Simulation summary

According to rVV10, InSbS₄ in P2/m (-1.5% strain applied along the [010] axis) has a lowest zone-center optical phonon frequency (negative if imaginary) of 64.24 cm^-1.